Simulation summary

crystal, symmetry, system, method, Fe–N interatomic distance (3 closest N neighbours) [Å], stretching force constant between iron and each of its 3 nearest nitrogen atoms [eV/Å²], Fe–Ga interatomic distance (3 closest Ga neighbours) [Å], stretching force constant between iron and each of its 3 nearest gallium atoms [eV/Å²], interatomic distance r between Fe and its 4th–6th closest Ga atoms [Å], k_stretch(Fe–Ga) for the 4th–6th nearest Ga [eV/Å²]
wurtzite GaN, P63mc, "interstitial Fe, charge +2, 4 unpaired electrons", DFT-PBEsol, 1.91, 9.2, 2.38, 7.5, 2.49, 4.9